| Crystal | System | Method | Remark | Result |
|---|---|---|---|---|
| Si(100)-(2×1), with one NH2 and one H on each dimer, and every NH2 on the same side of the row | band of the Si-H stretch of SiH bonded to three Si (2 modes per cell) at the reacting site after the step N-H* + MoO2Cl2 → N-MoO2Cl* + HCl, 1.2 nm² cell | rev-vdW-DF2 | not checked against measurements; the product may have lower forms | infrared intensity I⊥ (per cell, field perpendicular to the surface plane) 18 km/mol |
| AlN(10-10), with one NH2 on each top Al and one H on each top N | band of the N-H stretch of hydrogen-bonded NH bonded to three Al (one mode per cell) at the reacting site after the step N-H* + HfCl4 → N-HfCl3* + HCl, 0.9 nm² cell | PBEsol | not checked against measurements; the product may have lower forms | infrared intensity I⊥ (per cell, field perpendicular to the surface plane) 42 km/mol |
| (101)-oriented alpha-cristobalite SiO₂ with 4.9 Q3 Si-OH surface sites per nm² | band of the skeletal bend at N bonded to two C and Hf (mixed with the torsion of CH3 bonded to N; Hf-N stretch of N bonded to two C and Hf; one mode per cell) at the reacting site after the step O-Hf(C5H5)(NMe2)2* → O-HfH(C5H5)(NMe2)* + MeN=CH2 (earlier: HfCp(NMe2)3 binds at O-H and loses NMe2 as HNMe2), computational cell 1.6 nm² in area | rev-vdW-DF2 | not checked against measurements; the product may have lower forms | infrared intensity I⊥ (per cell, field perpendicular to the surface plane) 1.3 km/mol |
| hydroxylated monoclinic ZrO2(-111), with 4.5 bridging OH per nm² | band of the rock of CH3 bonded to Si (the highest in wavenumber of 3 such; 3 modes per cell) at the reacting site after the step O-H* + SiMe3(NMe2) → O-SiMe3* + HNMe2, 1.3 nm² cell | PBEsol | not checked against measurements; the product may have lower forms; rough, from few k-points | in-plane infrared intensity Ix + Iy per cell 360 km/mol |
| amorphous Al2O3 with 7.2 F per nm² | band of the antisymmetric Al-F stretch of F bonded to two Al (mixed with the motion of the slab's own bonds; one mode per cell), 1.1 nm² cell | PBEsol | not checked against measurements; one small patch, and a learned potential made the glass; less sure, as it couples to atoms that were held; rough, from few k-points | in-plane infrared intensity Ix + Iy per cell 220 km/mol |
| β-Si₃N₄(0001) with 6.0 NH₂/nm² and 6.0 NH/nm² | band of the N-H stretch of weakly hydrogen-bonded NH bonded to two Si (one mode per cell) at the reacting site after the step N-H* + Si(nPr)Cl3 → N-Si(nPr)Cl2* + HCl, computational cell 1.5 nm² in area | PBEsol | not checked against measurements; the product may have lower forms; rough, from few k-points | in-plane infrared intensity Ix + Iy per cell 150 km/mol |
| hydroxylated (1̄11)-oriented monoclinic HfO₂ surface with 2.3 × 10¹⁴ terminal and 2.3 × 10¹⁴ bridging OH per cm² | band of the torsion of CH3 bonded to Si (one mode per cell) at the reacting site after the step O-H* + SiMe2(NMe2)2 → O-SiMe2(NMe2)* + HNMe2, computational cell 1.3 nm² in area | r2SCAN+rVV10 | not checked against measurements; the product may have lower forms; less sure, as it couples to atoms that were held | infrared intensity I⊥ (per cell, field perpendicular to the surface plane) 0.3 km/mol |
| Ge(100)-(2×1), with one H on each dimer atom | band of the symmetric C-H stretch of CH2 bonded to C and N (2 modes per cell) at the reacting site after the step Ge-H* + Hf(NEtMe)4 → Ge-Hf(NEtMe)3* + HNEtMe, 1.3 nm² cell | r2SCAN+rVV10 | not checked against measurements; this method's intensities are noisy on Si and Ge, and weak ones by twofold or more; the product may have lower forms | infrared intensity I⊥ (per cell, field perpendicular to the surface plane) 2.9 km/mol |
| uncovered (110) face of molybdenum | band of the up-and-down vibration of H bonded to three Mo (mixed with the in-plane vibration of H bonded to three Mo; one mode per cell) at the reacting site before the step Cl* + H* → HCl (earlier: HCl dissociates at a bond to H), computational cell 1.1 nm² in area | r2SCAN+rVV10 | not checked against measurements | infrared intensity I⊥ (per cell, field perpendicular to the surface plane) 0.2 km/mol |